Relaxed structures from a DFT study of a vacancy of O next to a vacancy of O in LaAlO3 (R-3c)

They can include metastable forms, forms that only their symmetry keeps from distorting, and reference structures, such as a clean host or a free molecule. Many lattices were held, and may come from another functional. Learned potentials proposed many of the starting structures, and made any amorphous part.

A supercell with the defect (66 Al, 66 La and 196 O atoms), relaxed in r2SCAN:
328
Lattice="-8.0532 10.8489 -8.7408 -8.0532 -10.8489 8.7408 5.3688 9.299 13.1112" pbc="T T T"
O -6.623 8.372 -5.464
O -9.314 8.626 -5.477
La -8.057 10.842 -5.47
Al -8.044 7.739 -4.366
La -8.05 4.648 -3.277
O -10.567 4.651 -3.28
O -5.208 4.655 -3.283
O -6.789 6.839 -3.267
O -9.47 7.123 -3.264
O -4.107 7.119 -3.278
O -7.89 9.305 -3.291
La -5.366 9.3 -3.28
O -6.79 11.776 -3.268
Al -10.735 6.2 -2.186
Al -5.367 6.201 -2.184
Al -8.052 10.849 -2.187
O -13.589 3.094 -1.087
La -10.738 3.1 -1.095
O -8.217 3.098 -1.089
La -5.369 3.101 -1.092
O -2.846 3.089 -1.08
O -12.001 5.278 -1.1
O -6.628 5.283 -1.091
O -9.315 5.563 -1.09
O -3.94 5.562 -1.099
La -8.053 7.749 -1.092
O -5.527 7.747 -1.087
La -2.685 7.75 -1.093
O -3.944 9.933 -1.095
O -6.629 10.211 -1.096
La -5.369 12.398 -1.092
Al -10.74 0.002 0.001
Al -2.686 4.648 0.003
Al -8.054 4.651 0.001
Al -5.367 9.3 -0.001
O -14.859 -0.901 1.107
O -9.482 -0.912 1.098
O -4.099 -0.883 1.086
O -12.17 -0.623 1.094
O -6.792 -0.62 1.096
La -2.678 1.536 1.088
O 0.125 1.53 1.093
La -13.421 1.553 1.099
O -10.577 1.555 1.089
La -8.055 1.554 1.092
O -5.207 1.565 1.074
O -12.166 3.735 1.096
O -6.797 3.74 1.098
O -1.428 3.738 1.102
O -9.479 4.018 1.094
O -4.116 4.035 1.095
La -10.736 6.2 1.093
O -7.893 6.203 1.092
La -5.371 6.204 1.093
O -2.519 6.204 1.088
O -9.477 8.386 1.095
O -4.106 8.387 1.094
O -6.791 8.667 1.096
La -8.052 10.847 1.092
La -2.684 10.849 1.093
O -5.205 10.852 1.087
O -6.794 13.036 1.097
O -4.11 13.322 1.098
La -5.37 15.508 1.087
O -4.104 17.693 1.1
Al -13.421 -1.552 2.188
Al -2.675 -1.565 2.162
Al -8.05 -1.548 2.184
Al -10.738 3.1 2.185
Al -5.367 3.102 2.181
Al -0.006 3.099 2.189
Al -8.055 7.749 2.187
Al -2.684 7.75 2.185
Al -5.368 12.397 2.185
O -3.944 -2.474 3.25
O -9.308 -2.472 3.277
O -11.991 -2.185 3.273
O -6.625 -2.184 3.272
O -13.582 -0.008 3.29
La -10.738 0.002 3.278
O -8.219 -0.003 3.282
La -5.357 0.002 3.264
O -2.804 -0.008 3.256
O -11.998 2.179 3.275
O -6.624 2.177 3.274
O -1.255 2.189 3.286
O -9.312 2.464 3.277
O -3.939 2.455 3.266
O -10.901 4.647 3.281
La -8.054 4.648 3.279
O -5.532 4.644 3.287
La -2.685 4.647 3.275
O -0.159 4.648 3.283
O -9.315 6.831 3.277
O -3.946 6.833 3.276
O -6.631 7.113 3.278
O -1.261 7.114 3.276
O -8.217 9.296 3.284
La -5.368 9.298 3.277
O -2.846 9.298 3.281
O -6.628 11.476 3.273
O -1.26 11.48 3.275
O -3.943 11.764 3.274
O -5.533 13.939 3.286
La -2.675 13.954 3.283
O -3.961 16.152 3.299
Al -10.735 -3.1 4.37
Al -5.37 -3.101 4.366
Al -13.424 1.549 4.372
Al -8.05 1.548 4.37
Al -2.676 1.553 4.368
Al -10.738 6.2 4.371
Al -5.369 6.199 4.372
Al 0 6.2 4.371
Al -8.051 10.85 4.37
Al -2.685 10.852 4.369
Al -5.378 15.468 4.351
O -5.195 -1.546 5.447
O -4.106 0.914 5.447
La -10.741 -6.198 5.463
O -7.884 -6.193 5.456
La -5.367 -6.198 5.462
O -9.478 -4.016 5.467
O -4.104 -4.008 5.461
O -6.793 -3.723 5.467
La -2.676 -1.554 5.452
O -10.573 -1.547 5.459
La -8.053 -1.547 5.459
O -12.16 0.64 5.469
O -6.791 0.634 5.463
O -1.427 0.639 5.471
O -9.477 0.919 5.466
O -13.258 3.106 5.455
La -10.737 3.098 5.464
O -7.888 3.101 5.46
La -5.369 3.1 5.461
O -2.524 3.104 5.459
La 0 3.101 5.464
O -9.477 5.285 5.466
O -4.108 5.288 5.465
O 1.263 5.289 5.466
O -12.16 5.569 5.466
O -6.793 5.569 5.469
O -1.423 5.569 5.465
La -8.054 7.749 5.463
O -10.573 7.754 5.458
O -5.206 7.752 5.46
La -2.684 7.75 5.461
O 0.161 7.753 5.458
O -6.791 9.938 5.466
O -1.424 9.941 5.466
O -9.476 10.225 5.47
O -4.107 10.219 5.466
O -7.883 12.41 5.453
La -5.367 12.394 5.471
O -2.528 12.412 5.451
O -4.11 14.621 5.473
O -1.416 14.861 5.471
La -2.719 17.064 5.47
Al -5.365 -0.002 6.547
Al -8.053 -4.648 6.555
Al -10.737 0.001 6.557
Al -8.054 4.649 6.558
Al -2.684 4.651 6.555
Al 2.685 4.65 6.555
Al -5.369 9.297 6.557
Al 0.001 9.299 6.554
Al -2.678 13.952 6.56
La -8.06 -7.745 7.65
O -9.312 -5.574 7.647
O -6.63 -5.287 7.645
La -5.365 -3.101 7.645
O -6.626 -0.922 7.641
O -1.259 -0.924 7.644
O -9.312 -0.636 7.646
O -3.942 -0.635 7.64
La -8.052 1.548 7.648
O -5.529 1.546 7.646
La -2.682 1.549 7.646
O -3.946 3.732 7.644
O 1.425 3.73 7.646
O -11.999 4.014 7.648
O -6.631 4.012 7.646
O -1.26 4.014 7.647
La -10.738 6.2 7.647
La -5.369 6.197 7.648
La 0 6.203 7.649
O -6.63 8.377 7.646
O -1.261 8.383 7.646
O -9.315 8.664 7.648
O -3.945 8.662 7.646
O 1.425 8.659 7.641
La -2.68 10.846 7.649
O -3.946 13.023 7.637
O -6.63 13.306 7.645
O -1.258 13.303 7.644
La -5.365 15.498 7.643
La 0 15.497 7.645
O -8.219 -3.105 7.654
O -2.851 -3.105 7.654
O -10.901 1.549 7.655
O -0.164 1.546 7.656
O -9.315 3.732 7.65
O -8.219 6.197 7.656
O -2.849 6.198 7.651
O 2.523 6.195 7.657
La -8.05 10.848 7.653
O -5.534 10.844 7.654
O -0.158 10.845 7.651
O -2.838 15.478 7.674
Al -5.372 -6.202 8.739
Al -8.052 -1.551 8.739
Al -2.684 -1.551 8.738
Al -10.741 3.101 8.745
Al -5.369 3.099 8.739
Al 0.001 3.1 8.741
Al -2.686 7.749 8.741
Al -8.054 7.751 8.742
Al 2.684 7.752 8.745
Al -5.367 12.399 8.741
Al 0 12.399 8.74
O -6.8 -6.843 9.829
La -8.056 -4.647 9.835
O -5.208 -4.65 9.829
O -6.792 -2.463 9.834
O -9.475 -2.181 9.835
O -4.109 -2.18 9.834
O -7.889 0.003 9.827
La -5.368 0 9.831
O -2.521 0.003 9.827
O -9.479 2.189 9.839
O -4.108 2.185 9.833
O -6.793 2.467 9.833
O -1.423 2.472 9.839
La -8.054 4.65 9.835
O -10.586 4.655 9.838
O -5.207 4.651 9.828
La -2.685 4.651 9.832
O 0.167 4.654 9.83
O -6.796 6.837 9.839
O -1.427 6.835 9.833
O -9.479 7.123 9.84
O -4.112 7.117 9.836
O 1.255 7.117 9.831
O -7.887 9.305 9.828
La -5.37 9.297 9.835
O -2.523 9.3 9.83
La 0.002 9.298 9.833
O 2.85 9.318 9.809
O -4.109 11.483 9.835
O 1.263 11.494 9.833
O -6.793 11.773 9.837
O -1.425 11.766 9.833
Al -5.369 -3.1 10.925
Al -8.053 1.549 10.925
Al -2.686 1.549 10.925
Al -10.739 6.205 10.931
Al -5.369 6.197 10.927
Al -0.003 6.202 10.926
Al -2.686 10.848 10.925
Al 2.676 10.845 10.926
Al -8.051 10.851 10.926
O -6.628 -8.391 12.007
La -5.368 -6.199 12.019
O -6.63 -4.017 12.016
O -3.946 -3.736 12.016
O -5.53 -1.552 12.021
La -8.051 -1.55 12.018
La -2.685 -1.549 12.017
O -3.945 0.631 12.016
O -6.63 0.915 12.017
O -1.261 0.912 12.016
O -8.217 3.096 12.024
La -5.37 3.1 12.019
O -2.847 3.094 12.025
La -0.012 3.097 12.014
O -6.63 5.276 12.013
O -1.264 5.274 12.008
O -9.316 5.558 12.011
O -3.946 5.559 12.015
O 1.422 5.558 12.03
O -10.89 7.749 12.04
La -8.049 7.737 12.021
O -5.534 7.744 12.026
La -2.687 7.749 12.02
O -0.171 7.743 12.026
La 2.689 7.748 12.047
O -9.309 9.933 12.017
O -3.947 9.929 12.018
O 1.408 9.933 11.998
O -6.628 10.215 12.015
O -1.266 10.213 12.012
O 4.091 10.18 12.041
Al -5.368 0 13.111
Al -8.057 4.653 13.116
Al -2.682 4.65 13.11
Al -10.704 9.304 13.089
Al -0.006 9.308 13.1
La -5.369 -3.098 14.205
O -4.107 -0.913 14.205
O -6.791 -0.634 14.203
La -2.685 1.55 14.205
La -8.052 1.552 14.204
O -5.206 1.553 14.2
O -6.789 3.739 14.206
O -1.417 3.738 14.204
O -4.103 4.017 14.209
O 1.275 4.033 14.219
O -7.878 6.211 14.191
La -5.364 6.197 14.206
O -2.525 6.207 14.193
La 0.013 6.202 14.199
Al -2.685 -1.548 15.296
Al -5.367 3.099 15.298
Al 0 3.099 15.3
O -3.944 -2.474 16.384
La -5.374 0 16.39
O -2.855 -0.006 16.4
O -6.629 2.183 16.387
O -1.261 2.173 16.384
O -3.946 2.46 16.392
O -5.529 4.646 16.393
O -0.169 4.64 16.4
La -2.684 4.65 16.389
Al -2.684 1.549 17.485
La -2.69 -1.551 18.566
O -1.424 0.635 18.579
O -4.101 0.921 18.596
